Calculated properties

According to rev-vdW-DF2, the band of the antisymmetric C-H stretch of CH3 bonded to N (the higher in wavenumber of 2 such; one mode per cell) at the reacting site after the step O-HfCl3* + MeNH2 → O-HfCl2(NHMe)* + HCl (earlier: HfCl4 binds at O-H and loses Cl as HCl) on low-cristobalite SiO₂(101) (single-silanol coverage: 4.9 nm⁻²) (1.6 nm² surface cell) (remark: the product may have lower forms) has an avg. bond length (stretching bonds) of 1.099 Å.
According to r²SCAN+rVV10, the band of the Si-N stretch of NH2 bonded to Hf and Si (the higher in wavenumber of 2 such; one mode per cell) at the reacting site after the step N-H* + N-Hf(NH2)3* → (N)2Hf(NH2)2* + NH3 (earlier: HfCl4 binds at N-H and loses Cl as HCl, then NH3 replaces the grafted group's Cl with NH2, releasing HCl (three times)) on β-Si₃N₄(0001) covered with NH₂ (6.0 nm⁻²) and NH (6.0 nm⁻²) (1.5 nm² surface cell) (remark: the product may have lower forms) has an avg. bond length (stretching bonds) of 1.751 Å and a Cartesian force constant of the bonded pair projected onto the bond axis of 18.0 eV/Å².